At the DFT (r2SCAN) level, Ca2RuNi2 in Immm shows a N(E) within ~0.2 eV of E_F of 0.810 states/eV per atom, a ħω_p (directional average) of 3.474 eV and an orientationally averaged ρλ figure of merit of 17.55 10⁻¹⁶ Ω m².
At the hybrid DFT (HSE06) level, tetragonal intermetallic ZrVGa in I4/mmm (in the ZrVSn lattice) shows a frequency of the lowest Γ-point optical mode (negative values denote imaginary frequencies) of 88.50 cm⁻¹.
According to mBEEF, Cs2SrCdBr6 in Fm-3m has a mean atomic volume of 39.1 Å³ per atom.
According to hybrid DFT (HSE06), tetragonal HfNb2WO10 (hafnium niobium tungsten oxide) in P4mm has a frequency of the lowest Γ-point optical mode (negative values denote imaginary frequencies) of 50.98 cm⁻¹.
At the hybrid DFT (HSE06) level, monoclinic RbAgAlF6 (rubidium silver aluminum fluoride) in C2 shows a mean atomic volume of 17.4 Å³ per atom.
At the PET-OMAD-S (machine-learned potential) level, NaIn2SbTe2 in I-4m2 shows an isotropic shear modulus μ (Hill approximation) of 6.64 GPa, a polycrystalline Young's modulus (Hill) of 18.40 GPa, an elastic stiffness constant C11 of 47.04 GPa, an elastic stiffness constant C12 of 11.85 GPa, an elastic stiffness constant C13 of 21.73 GPa and an elastic stiffness constant C33 of 38.89 GPa.
At the DFT-PBEsol level, Zn4InGaO7 in P63/mmc (-1.2% biaxial strain in the (11-20) plane) (remark: doubtful) shows an average electronic part of the relative permittivity of 4.759 and an orientationally averaged refractive index in the long-wavelength limit of 2.181.
According to BLYP, rhombohedral Na2LiAg3C6 (sodium lithium silver carbide) in R32 has a mean atomic volume of 21.6 Å³ per atom.
According to MACE-MPA-0 (machine-learned potential), trigonal Co2Al2Si (cobalt aluminum silicide) in P-3m1 (+2% [0001] uniaxial strain) (remark: without LO-TO splitting) has an ω_max(Γ) of 344 cm⁻¹.
According to r2SCAN+rVV10, SiTe in P63/mmc has a N(E) within ~0.2 eV of E_F of 0.326 states/eV per atom, an average electron speed at the Fermi level of 7.318 10⁵ m/s and a total-energy difference E − E_Cmc21 of 382.3 meV per atom.
According to DFT (LDA), tetragonal BeZn2CdTe4 (beryllium zinc cadmium telluride) in P-42m has a formation energy of -0.35 eV atom⁻¹.
According to optB86b-vdW+SOC, rhombohedral Ce2TeH4 in R-3m has a magnetic moment of 0.28 μB/atom.
At the PET-OMat-S+D3(BJ) (machine-learned potential) level, trigonal ordered In0.5Ga0.5P in P3m1 shows an average lattice thermal conductivity at room temperature of 39.41 W m-1 K-1, a lattice thermal conductivity perpendicular to the c axis at room temperature of 41.57 W m-1 K-1, a phonon thermal conductivity along the c-axis at room temperature of 35.11 W m-1 K-1 and an average lattice thermal conductivity of the isotopically pure crystal at room temperature of 40.52 W m-1 K-1.
According to DFT (r2SCAN), tetragonal ordered CuIn0.5Ga0.5S2 in I-4 (in the Cu2InGaSe4 lattice) has a frequency of the lowest Γ-point optical mode (negative values denote imaginary frequencies) of 79.05 cm⁻¹, an average electronic part of the relative permittivity of 5.430 and an orientationally averaged refractive index in the long-wavelength limit of 2.330.
According to hybrid DFT (HSE06), Mg2LaNbO6 in R3 has a formation energy of -2.98 eV atom⁻¹.
According to DFT-PBEsol, monoclinic AuGaS2 (gold gallium sulfide) in Cc has an orientationally averaged refractive index in the long-wavelength limit of 2.895.
According to MACE-MPA-0 (machine-learned potential), orthorhombic strontium dioxide in Cmcm (remark: doubtful: it relaxed to a cell whose proportions differ from the given one's by over 8%) has a total-energy difference E − E_C2/c of -1.79 meV per atom.
According to DFT (LDA), tetragonal Ti2Pt2GaSb (titanium platinum gallium antimonide) in I-42d has a mean atomic volume of 18.2 Å³ per atom.
According to Stillinger-Weber (force field), trigonal ordered Cd0.25Hg0.375Zn0.375Se in P3m1 has a frequency of the lowest Γ-point optical mode (negative values denote imaginary frequencies) of 19.77 cm⁻¹.
At the hybrid DFT (HSE06) level, tetragonal Cu2ScAlS4 (copper scandium aluminum sulfide) in I-42m shows a calculated energy gap of 2.69 eV.
At the DFT (r2SCAN) level, cubic intermetallic IrCo7 in Fm-3m shows a calculated density of 10.91 g/cm^3, an average nearest-neighbor distance of 2.534 Å, a length of lattice vector a of 7.168 Å and an average distance from the Co site to its 12 nearest neighbors of 2.534 Å.
According to TM, cubic Tl3VSe4 (thallium vanadium selenide) in I-43m has a formation energy of -0.52 eV atom⁻¹.
According to rVV10, trigonal AsP in P-3m1 has a frequency of the lowest Γ-point optical mode (negative values denote imaginary frequencies) of 34.22 cm⁻¹.
At the DFT-PBEsol level, rhombohedral Ca2AuO2Br in R-3m shows a bulk elastic modulus of 63 GPa.